First-principles data

Calculations on BiAuCl4 [C2/c] with r2SCAN+rVV10 yield a hull distance of 82 meV per atom, an E_coh of 2.79 eV/atom, a volumetric mass density of 5.39 g cm⁻³ and a formation energy with SOC of -0.772 eV/atom. Calculations on the F–Sc complex (F_O–Sc_Hf) in HfO2 [Pca2_1] with r²SCAN yield a binding energy for F_O (q = +1) + Sc_Hf (q = 0) → (F_O–Sc_Hf) (q = +1) (> 0 is attractive) of 0.29 eV, a binding energy for F_O (q = +1) + Sc_Hf (q = -1) → (F_O–Sc_Hf) (q = 0) (> 0 is attractive) of 0.49 eV and a binding energy for F_O (q = -1) + Sc_Hf (q = -1) → (F_O–Sc_Hf) (q = -2) (> 0 is attractive) of 0.24 eV. Calculations on a statistically disordered mixed crystal of Mo(Te1−xOx)2 (x = 0.0665) [P6_3/mmc] with HSE (remark: The cell didn't keep the structure that is given, since its atoms moved up to 0.9 Å from their sites, so its values are those of a distorted form) yield a theoretical fundamental gap including spin–orbit effects of 1.20 eV. With r2SCAN with HSE06 band edges, we obtain for La at the Sr position in double perovskite Sr2CaMoO6 (remark: further charges may be stable; Its formation energy is below zero at every Fermi level, so either the crystal takes up this defect in bulk, or a competing phase that would limit it isn't listed) a number of unpaired electrons in the +1 charge state of 0.00 and a number of unpaired electrons in the 0 charge state of 1. Calculations on a small electron polaron in NdSF [P4/nmm] with r²SCAN (remark: no self-trapped carrier was found) yield an EST of 0.00 eV. With r2SCAN with HSE06 band edges, we obtain for Nb at the Mo position in double perovskite Ba2MgMoO6 (remark: further charges may be stable) a (0/1-) acceptor level above the valence band of 0.87 eV and a (0/1-) acceptor level below the conduction band of 2.59 eV. Calculations on Bi2B8O15 [P-1] with r²SCAN yield a B–O nearest-neighbor distance of 1.34 Å and a Bi–O nearest-neighbor distance of 2.13 Å. Calculations on a skutterudite RhAs3(100) slab (As termination above Rh and, on the other side, As termination above As and Rh) with r²SCAN yield a surface energy averaged over both terminations of 1.12 J m-2 and a mean direction-averaged surface stress (tensile positive) of -0.6 N/m. With r²SCAN, we obtain for the (001) surface of Sc5NiPd4 [P4/mmm] (ending in Pd over Sc, Pd, Sc, Pd, Sc and Ni and, on the other side, ending in Sc over Pd, Sc and Ni) a surface energy averaged over both terminations of 1.73 J m-2 and a mean direction-averaged surface stress (tensile positive) of 0.9 N/m. With HSE, we obtain for Se on Zn's site in zinc-blende ZnSe [F-43m] a (1-/2-) double acceptor level above the valence band of 1.97 eV and a (1-/2-) double acceptor level below the conduction band of 0.45 eV. With r2SCAN+rVV10, we obtain for a self-trapped electron in CaZn2Sb2 [P-3m1] (remark: no self-trapped carrier was found) an EST of 0.00 eV. Calculations on a statistically disordered mixed crystal of TixSc1−xAu4 (x = 0.75) [I4/m] with r²SCAN yield an energy of mixing of -5.4 meV per atom, a ΔH_mix/[x(1 − x)] of -0.145 eV per shared site, a net spin magnetic moment per atom of 0.00 μB/atom, a volumetric mass density of 16.2 g cm⁻³ and a relative volume deviation from Vegard's law of -0.3 %. Calculations on C at the As position in HgIn4As4Se [R3m] (Wyckoff 3a (0, 0, 0.25), at the chemical potential limit that most favors the defect) with r2SCAN+rVV10 with HSE06 band edges yield an E_form (EF at midgap) of 3.27 eV. Calculations on a statistically disordered mixed crystal of GexAg1−xS (x = 0.875) [Pnma] with r2SCAN+rVV10 yield a formation energy per atom of -0.22 eV/atom. With r2SCAN with HSE06 band edges, we obtain for Na14Cd2O9 [P-3] a p-type doping limit above the VBM of 1.07 eV and a depth of the n-type pinning level below EC of -0.04 eV. With HSE, we obtain for the (001) surface of SrAg2GeF8 [P2/m] (ending in 3 F over SrGe, from the bulk band edges) a CBM depth below vacuum of 3.80 eV. With HSE, we obtain for a Pb3O4(010) slab [Pbam] (Pb (out of PbO) termination above O (out of PbO) and O, from the bulk band edges) a valence band maximum below the vacuum level of 4.51 eV. With HSE, we obtain for migration of the N interstitial in cuprite Cu2O (1+ charge state, unpaired electrons: 2) a 3D migration barrier of 1.04 eV. Calculations on a TaNb2B6(10-10) slab [P6/mmm] (B (out of 3 B) termination above B (out of 3 B) and TaNb2) with r²SCAN yield a work function of 4.48 eV. Calculations on a dilute O solute on C's site in graphite (C) [P63/mmc] with r2SCAN+rVV10 yield a solution enthalpy referenced to the pure solute element of 2.98 eV, a dissolution energy at saturation of 5.05 eV, a volume change of the host lattice of -0.3 Å³ per solute atom and a binding energy Eb of the most strongly bound adjacent solute–vacancy pair of 7.03 eV. Calculations on the (110) surface of V5Ge3 [I4/mcm] (ending in 2 V over Ge) with r²SCAN yield a work function of 3.96 eV. Calculations on an O interstitial in HfZr3O8 [P1] (growth conditions giving the lowest defect formation energy) with r2SCAN with HSE06 band edges yield an E_form (EF at midgap) of 1.47 eV. Calculations on a neutral F-site vacancy in CaPdF4 [I4/mcm] (fluorine-rich environment) with r²SCAN yield a formation energy before geometry optimization of 4.74 eV and a total moment difference (final − initial) of 1 Bohr magnetons. Calculations on a Ba2CoUO6(110) slab [Fm-3m] (a half-occupied layer of O termination above Ba2CoUO2, from the bulk band edges) with r2SCAN+U yield a CBM depth below vacuum of 3.77 eV. With r2SCAN+rVV10 with HSE06 band edges, we obtain for antisite Se on the Hg sublattice in HgCd2Se3 [Cc] (growth conditions giving the lowest defect formation energy) (remark: further charges may be stable) an E_form (EF at midgap) of 1.49 eV. Calculations on the dilute limit of Ru doping in L10 NiPt with r²SCAN (remark: it replaces Ni; with a chemical potential of -0.16 eV for the replaced atom) yield a solution enthalpy referenced to the pure solute element of 0.42 eV. With r²SCAN, we obtain for a Hf4C3N(0001) slab [R-3m] (a half-occupied layer of N termination above Hf) a displacement of surface nitrogen atoms away from the middle of the slab of -0.34 Å. With HSE, we obtain for a Na5WO4N(100) slab [Cmc2_1] (2 Na termination above 2 O, from the bulk band edges) a CBM depth below vacuum of -0.45 eV. With r2SCAN with HSE06 band edges, we obtain for O vacancy in Ca9CdO10 [C2/m] (site 8j at 0.25 0.1 0.25, in the growth that favours it most) (remark: further charges may be stable) a charge-state +2 formation energy (EF at the VB maximum) of -1.99 eV, a charge-state +1 formation energy (EF at the VB maximum) of 0.25 eV and a charge-state 0 formation energy (EF at the VB maximum) of 3.19 eV. Calculations on a Ca3Zn2Al4(100) slab [C2/m] (Ca termination above Zn) with r²SCAN yield a work function of 2.34 eV. Calculations on Ta on W's site in WOF4 [I4] with r2SCAN+rVV10 with HSE06 band edges (remark: further charges may be stable) yield a (0/1-) acceptor level above the valence band of 2.60 eV and a (0/1-) acceptor level below the conduction band of 3.68 eV. With HSE, we obtain for a Tl2Se3(11-1) slab [C2/c] (Tl termination above Tl and Se, from the bulk band edges) a valence band maximum below the vacuum level of 4.47 eV.